DFT results

Q: What does DFT (LDA) give for LaBiO2IBr (space group Imm2) (remark: doubtful: it includes the strain energy of another functional's geometry)?
A: The energy of mixing from LaBiO2I2 and LaBiO2Br2 in the P4mm structure is 10.86 meV/atom.